DFT results

r2SCAN meta-GGA predicts that the N interstitial at the coincidence-lattice interface between Al3Sc(111) and Ti(0001) (solute coverage 1 atom per 0.87 nm², 1:4 coincidence cell, 0° rotation, Ti strained -1.6% and -1.6%) (remark: this method missed its lab check; an idealized interface, with no sites tried inside the Ti; a lower, rearranged form isn't counted; the conductor would break within itself first) has a Δ(2γ_int) per solute atom in the Rice-Wang model, solute on the Al3Sc fracture surface (negative = embrittling) of 1.01 eV and a change in ideal work of separation per unit area on solute segregation, solute remaining on the Al3Sc surface of 0.19 J/m^2.